DFT results

We ran ωB97X-D3(BJ) on gaseous InMe3(PMe3)⁺ (doublet, cation of: trimethyl(trimethylphosphine)indium) and found that its max. Hirshfeld spin population per Me ligand is 0.81 and its PMe3 Hirshfeld spin population is 0.01.

When gaseous GeMe3Br⁺ (doublet, cation of: bromotrimethylgermane) is calculated with ωB97X-D3(BJ), the max. Hirshfeld spin population per Me ligand is 0.63 and the Br Hirshfeld spin population is 0.14.

When gaseous SnMe3(NHMe)⁻ (doublet, anion of: trimethyl(methylamido)tin) is calculated with ωB97X-D3(BJ) (remark: the ion is at best metastable), the max. Hirshfeld spin population per Me ligand is 0.22 and the Hirshfeld spin population on the methylamido ligand is 0.26.

When gaseous SnMe3(OCH2CF3)⁻ (doublet, anion of: trimethyl(2,2,2-trifluoroethoxo)tin) is calculated with ωB97X-D3(BJ) (remark: the ion is at best metastable), the max. Hirshfeld spin population per Me ligand is 0.21 and the Hirshfeld spin population on the 2,2,2-trifluoroethoxo ligand is 0.17.

We ran ωB97X-D3(BJ) on gaseous BMe2(OAc)⁺ (doublet, cation of: (acetato)dimethylborane) and found that its max. Hirshfeld spin population per Me ligand is 0.38 and its Hirshfeld spin population on the acetato ligand is 0.05.

When gaseous InMe3(NH3)⁺ (doublet, cation of: amminetrimethylindium) is calculated with ωB97X-D3(BJ), the max. Hirshfeld spin population per Me ligand is 0.80 and the net Hirshfeld spin of the NH3 fragment is 0.00.

We ran ωB97X-D3(BJ) on gaseous GaMe2(OSiH3)⁺ (doublet, cation of: dimethyl(siloxo)gallium) and found that its max. Hirshfeld spin population per Me ligand is 0.68 and its Hirshfeld spin population on the siloxo ligand is 0.08.

When gaseous AlMe2Br⁺ (doublet, cation of: bromodimethylaluminium) is calculated with ωB97X-D3(BJ), the max. Hirshfeld spin population per Me ligand is 0.69 and the Br Hirshfeld spin population is 0.05.

When gaseous SnMe3(O2CH)⁺ (doublet, cation of: (formato)trimethyltin) is calculated with ωB97X-D3(BJ), the max. Hirshfeld spin population per Me ligand is 0.76 and the Hirshfeld spin population on the formato ligand is 0.03.